Task: estimate the r2SCAN result for an O atom (bonded to 1 In and 3 Zn; 3.10 Å from the defect) at an O vacancy (charge +2; the missing O was bonded to 1 In, 1 Ga and 1 Zn; nearest metals In at 2.6 Å, Zn at 2.7 Å, Zn at 2.8 Å, Ga at 2.9 Å and In at 3.1 Å) in amorphous InGaZnO4 quenched at 270 K/ps (remark: not checked against measurements; a learned potential made the glass; includes a lasting rearrangement of the glass; without the cell's charged background, about 0.2 eV higher per unit of positive charge; with the core hole its sign may differ).
Answer: initial-state O 1s core-level shift (CLS) from the mean O binding energy in the defect-free film -0.04 eV and ΔE_B(O 1s, initial state) with respect to the same site in the defect-free cell 0.45 eV

Task: estimate the r2SCAN result for an In atom (bonded to 5 O; 3.62 Å from the defect) at an O vacancy holding one H (charge +1; as H on metal; the missing O was bonded to 1 In and 2 Ga; nearest metals Ga at 1.8 Å, In at 2.3 Å, Ga at 2.7 Å, In at 3.6 Å and In at 3.6 Å) in amorphous In-Ga-Zn oxide (In:Ga:Zn = 4:1:1) (remark: such values missed their lab check, which had only other elements; a learned potential made the glass; the sign means little, as η is near 1).
Answer: ¹¹⁵In quadrupole coupling C_Q (eQV_zz/h) 333 MHz and EFG tensor asymmetry 0.96

Q: What does harmonic transition-state theory on optB88-vdW//rev-vdW-DF2 give for the reaction MoCp2* + H* → Mo(Cp)* + CpH* on Si-terminated tetragonal MoSi2(112) (remark: the same calculation in rev-vdW-DF2 missed its lab check on barriers; the surface itself rearranges; the saddle is only one stage's, and another may be higher; DFT didn't follow the whole path)?
A: The log10(k_f/s⁻¹) at 200 °C, per site at unit coverages is -0.8, the log10(k_f/s⁻¹) at 300 °C, per site at unit coverages is 1.5, the log10(k_f/s⁻¹) at 400 °C, per site at unit coverages is 3.2 and the log10(k_rev/s⁻¹) at 300 °C, per site at unit coverages is -14.3.

Q: What does DD-r2SCAN give for silver replacing gallium (Ag_Ga) in GaN (most stable geometry for each charge state) (remark: not checked against measurements)?
A: The relaxation volume ΔV_rel of the -1 charge state, Fermi energy at the valence band edge is 8.1 Å³, the relaxation volume (charge state -1, electron reservoir at the CBM) is 2.0 Å³, the slope of defect formation energy vs. (001) biaxial tensile strain, charge state -1, Fermi level at VBM is -187 meV/% and the rate of change of formation energy with axial tensile strain, stress applied along [100] only, charge -1, electron chemical potential at the valence band maximum is -63 meV/%.

Q: What does HSE06 give for phosphorus replacing selenium (P_Se) in alpha-GeSe (remark: not checked against measurements)?
A: The upper limit of the stable charge-state range is 0.00 e and the minimum stable charge q_min is -1 e.

Q: What does harmonic transition-state theory on RPBE//rev-vdW-DF2 give for the surface reaction RuCl2(CO)3(ads) + B(ads) → RuCl(CO)3(ads) + BCl(ads) on Ru(0001)?
A: The log10(k_f/s⁻¹) at 200 °C, per site at unit coverages is 3.3, the log10(k_f/s⁻¹) at 300 °C, per site at unit coverages is 4.8, the log10(k_f/s⁻¹) at 400 °C, per site at unit coverages is 5.8 and the log10(k_rev/s⁻¹) at 300 °C, per site at unit coverages is 0.0.

Task: estimate the rev-vdW-DF2 result for Al(C2H5)3(ads) on (Al,Ni)-terminated NiAl(110) with CO(ads) already present at 6.4 nm⁻² (supercell area of 0.94 nm²).
Answer: total net Bader charge summed over the adsorbate atoms 0.11 e, ΔΦ (after minus before adsorption) -0.18 eV and highest adsorbate normal-mode frequency (harmonic approximation) 2997 cm⁻¹

Task: estimate the rev-vdW-DF2 result for cyclo[C(CHC)CHCHCHCHCH] adsorbed on Mo(111).
Answer: shortest C–Mo bond length between adsorbate and surface 2.10 Å and longest C-C bond length in the adsorbate 1.50 Å

Q: What does r2SCAN+rVV10 give for a single Cu adatom at a close-packed step of Rh(100) (remark: this method missed its lab check on barriers; the program warned about an electronic state; the slab's magnetism may be an artefact)?
A: The terrace migration energy for hopping, upper terrace is 0.675 eV, the diffusion barrier for hopping along the lower step edge is 0.527 eV, the downhill hopping barrier across the step, from the upper edge is 0.967 eV, the additional step-edge barrier for hopping down, taken as descent saddle energy minus terrace saddle energy is 0.349 eV, the exchange barrier for interlayer transport down the step, measured from the upper-edge site is 1.325 eV and the ES barrier for descent by exchange, E_saddle(step) − E_saddle(terrace) is 0.707 eV.

Q: What does r2SCAN give for an O atom (bonded to 1 In and 2 Zn; 3.35 Å from the defect) at an O vacancy (charge 0; the missing O was bonded to 1 In and 3 Zn; nearest metals Zn at 1.7 Å, In at 1.9 Å, Zn at 1.9 Å, Zn at 2.2 Å and Zn at 3.0 Å) in In-Zn-O in the amorphous phase (In:Zn at. ratio 1:3) (remark: such values missed their lab check; a learned potential made the glass; it may ionize in a larger cell)?
A: The ¹⁷O NMR quadrupolar coupling parameter C_Q is 5.11 MHz and the EFG tensor asymmetry is 0.69.

Task: estimate the HSE06 result for a C atom (bonded to 3 Si at 1.86 to 1.90 Å and 1 Al at 1.99 Å; 0.8 Å into the 4H-SiC from the interface at the C face (000-1) of 4H-SiC) in a stack of Al2O3 layer on the 4H-SiC(0001) surface (remark: one small model of the interface).
Answer: ground-state intrinsic atomic orbital charge q_IAO of C -1.09 e

Task: estimate the PBEsol result for the band of the symmetric N-H stretch of NH2 bonded to Si (2 modes per cell) at the reacting site after the step N-H* + HfCl4 → N-HfCl3* + HCl on Si(100)-2×1 saturated with one NH2 and one H per dimer (NH2 groups aligned on one side of the row) (1.2 nm² surface cell) (remark: not checked against measurements; the product may have lower forms; rough, from few k-points).
Answer: IR intensity per cell summed over both in-plane directions 39 km/mol

Q: What does optB88-vdW on rev-vdW-DF2 geometries give for an ordered monolayer of the phosphonic acid C12H11O3P (R-PO(OH)2 → RPO3H* + H*, R = biphenyl-4-yl, H* on a surface anion) on clean monoclinic HfO2(-111) (molecular coverage 4.58 nm⁻², 2 per periodic cell) (remark: this kind of calculation missed its lab check; such changes were mostly too negative; a proton has passed between the heads, so the equation gives their average form)?
A: The vacuum level shift ΔE_vac on coating, excluding band bending is -1.60 eV.

Q: What does transition-state theory on optB88-vdW//r2SCAN+rVV10 give for the reaction O-[C3H9Si]* + InCp → O-In* + [C3H9Si]C5H5 (InCp = (cyclopentadienyl)indium) at a full inhibitor layer of (dimethylamino)trimethylsilane (bound by SiMe3(NMe2) + H* → SiC3H9* + C2H7N; 2.8 per nm²) on amorphous SiO2 with 4.1 OH per nm² (1.45 nm² cell, gas at 10 Pa) (remark: not checked against measurements; one patch of a glass that a learned potential made; the slab has a lower form; with estimated vibrations)?
A: The decadic logarithm of the rate coefficient in s⁻¹ for reaction out of the adsorbed state at 250 °C is -9.5.

Q: What does HSE06 on r2SCAN+rVV10 geometries give for Al0.67Sc0.33N:Lu (2.08 cat%), layered hexagonal structure with the layers fixed flat (zero external stress, random alloy modelled by one Al31Sc16LuN48 SQS) (remark: not checked against measurements)?
A: The ΔE vs. wurtzite (B4) is 72.3 meV per formula unit.

Q: What does transition-state theory on r2SCAN+rVV10 give for the reaction C11H19O2* + H2 → Hthd + H* at a full inhibitor layer of 2,2,6,6-tetramethyl-3,5-heptanedione (enol) (bound by Hthd + NH2* → C11H19O2* + NH3; 1.7 per nm²) on amorphous Si3N4 with 4.3 NH2 and 4.3 NH per nm² (1.16 nm² cell, gas at 10 Pa) (remark: this method missed its lab check on layers' densities and losses; crowded by its periodic images; its edge-sharing tetrahedra may be unusually reactive; one patch of a glass that a learned potential made; the slab has a lower form)?
A: The common logarithm of the rate coefficient for the reverse process (per second) at 250 °C is -2.3 and the log10 of the reactive uptake coefficient at 250 °C is -22.4.

Q: What does HSE06 on r2SCAN geometries give for an In atom (bonded to 6 O at 2.14 to 2.45 Å) in In-Ga-O in the amorphous phase (In:Ga at. ratio 2:1) (defect-free, melt-quenched sample 2) (remark: such values missed their lab check, which had only other elements; a learned potential made the glass; the sign means little, as η is near 1)?
A: The ¹¹⁵In quadrupole coupling C_Q (eQV_zz/h) is -186 MHz.

Task: estimate the ωB97M-V/SMD//B3LYP-D4 result for the aqueous cleavage of the Si-O bond of Si(CH(CH3)2)(OH)2-OSiH3 (a cluster model of a low-k film or a silane's monolayer) by HF with H3O⁺ (3 further explicit waters, etchant at 1 mol/L, its parts already together, associative path) (remark: this method missed its lab check; the change with temperature is unreliable).
Answer: Gibbs energy of activation at 80 °C taken as the largest increase from the reactants or any preceding minimum 78.5 kJ mol⁻¹ and log10 of the per-bond transition state theory rate in s⁻¹ at 80 °C with 1 M preformed etchant complex 1.3

Task: estimate the r2SCAN+rVV10 result for atomically adsorbed oxygen on bare β-Ga2O3(010) (surface concentration 0.73E14 cm-2) (remark: the gap nearly closes, so it's sensitive to the cell and method; the surface is metastable, as it has a lower form).
Answer: q_ads (Bader, net) -0.75 e, shift in the local vacuum level above the surface upon adsorption 0.23 eV and unsigned net spin moment of the adsorbate by Hirshfeld population analysis 0.80 μB

Task: estimate the r2SCAN+rVV10 result for the etch step *PtO + *O → PtO2(g) (the Pt is an adatom, and takes O from the terrace) on Pt(111) + 8.4 O nm⁻² (terrace) (1.07 nm² supercell).
Answer: ZPE(separated products) − ZPE(reactants) -0.04 eV

Task: estimate the PW6B95-D3(BJ)//ωB97X-D3(BJ) result for the Co(CO)2(NO)···NH3 precursor complex on the gas-phase oxidative-addition pathway to CoH(NH2)(CO)2(NO) (singlet state) (remark: not checked against measurements; spin-contaminated).
Answer: enthalpy minus the summed enthalpies of the isolated reactants, all at 298 K -85.8 kJ mol⁻¹

Task: estimate the r2SCAN+rVV10 result for the reaction [CH2S]H* + RuO4 → [CH2S]ORuO2(OH)* at a full inhibitor layer of methanethiol (bound by MeSH → CH3S* + ½ H2; 6.1 per nm²) on bare Cu(111) (1.48 nm² cell).
Answer: reacting H-O distance at the transition state 1.03 Å, reacting C-O distance at the transition state 2.76 Å and reacting C-H distance at the transition state 1.71 Å

Task: estimate the scalar-relativistic r2SCAN result for an isolated pair of neutral Cr and Br atoms (lowest electronic state found).
Answer: energy gap between the two lowest electronic configurations found at 0.8 Å 0.68 eV, energy gap between the two lowest electronic configurations found at 1 Å 0.08 eV, energy gap between the two lowest electronic configurations found at 1.1 Å 0.15 eV, energy gap between the two lowest electronic configurations found at 1.2 Å 0.08 eV, energy gap between the two lowest electronic configurations found at 1.3 Å 0.16 eV and energy gap between the two lowest electronic configurations found at 1.4 Å 0.37 eV

Task: estimate the RPBE on r2SCAN geometries result for lithium replacing tungsten (Li_W) in WC (P-6m2) (chemical-potential range limited by precipitation of the pure elements or by vacancies forming spontaneously, without other compounds as competing phases) (remark: not checked against measurements).
Answer: E_sol(Li), W-rich, μ_Li = E_bulk(Li) 4.04 eV and E_sol(Li), C-rich, μ_Li = E_bulk(Li) 3.63 eV